Calculated properties

With r2SCAN, we obtain for a Ga atom (neighbours O at 1.83, 1.84 and 1.92 Å; H at 1.62 Å; nearest metal In at 3.08 Å; 1.62 Å from the defect) at an O vacancy holding two H (charge +2; as one H on metal and a hydroxyl; the missing O was bonded to 2 In and 1 Ga; nearest metals Ga at 1.8 Å, In at 2.1 Å, In at 3.0 Å, Ga at 3.7 Å and Ga at 3.7 Å) in InGaZnO4 (amorphous) (remark: such values missed their lab check; a learned potential made the glass; the sign means little, as η is near 1) a nuclear quadrupole coupling constant C_Q of ⁷¹Ga of -16.4 MHz and an electric-field-gradient (EFG) asymmetry η of 0.95.

Calculations on an O atom (bonded to 3 Ga; 2.63 Å from the defect) at an O vacancy holding two H (charge +2; as one H on metal and a hydroxyl; the missing O was bonded to 4 Ga; nearest metals Ga at 1.8 Å, Ga at 2.1 Å, Ga at 2.2 Å, Ga at 2.4 Å and Ga at 3.3 Å) in Ga2O3 (amorphous) with HSE06 on r2SCAN geometries (remark: such values missed their lab check; a learned potential made the glass) yield a C_Q(¹⁷O) of 6.32 MHz.

Calculations on an As-for-Ga substitution in zinc-blende GaP [F-43m] (charge 0, atom: P with 3 Ga at 2.36 Å and 1 As at 2.47 Å, 2.5 Å from the defect) with PBEsol ΔSCF on r2SCAN geometries (remark: such values missed their lab check, which had only other elements) yield a P 2p core-level binding energy shift from the defect-free crystal of 0.00 eV.

Calculations on the gas-phase dissociative ionization e⁻ + RhCp(CO)2 → Rh(CO)2 + Cp⁺ + 2 e⁻ with PBE0-D3(BJ)//ωB97X-D3(BJ) (remark: not checked against measurements) yield a thermodynamic threshold energy at 0 K of 11.93 eV.